Within B2GP-PLYP-D3(BJ)//ωB97X-D3(BJ), the gas-phase dissociation CF3C≡CH → CF2CCH + F (parent molecule: 3,3,3-trifluoropropyne) (remark: not checked against measurements) is found to have a bond dissociation energy at 0 K of 4.93 eV.